According to LAK + Boltzmann transport, fcc Ir(111) with one adsorbed N atom per cell (102 Å² surface cell) (remark: the same calculation in r2SCAN missed its lab check) has a surface diffuseness 1 − p (0 = fully specular) of 0.694, a surface-scattering contribution to the resistivity–thickness product per surface, thick-film limit of 4.11 μΩ cm nm, a σd (diffuse scattering, per defect) of 22.1 Å² and a Δ(ρd) at 1 defect/nm², relative to the clean surface of 1.31 μΩ cm nm.
At the PBEsol + Boltzmann transport level, body-centred cubic tungsten (100) surface carrying one oxygen adatom per surface cell (slab cell with in-plane area A = 161 Å^2) (remark: the same calculation in r2SCAN missed its lab check; the bare face reconstructs in this cell) shows a surface diffuseness 1 − p (0 = fully specular) of 0.575, a surface-scattering contribution to the resistivity–thickness product per surface, thick-film limit of 9.94 μΩ cm nm, a σd (diffuse scattering, per defect) of 15.4 Å² and a Δ(ρd) at 1 defect/nm², relative to the clean surface of 2.67 μΩ cm nm.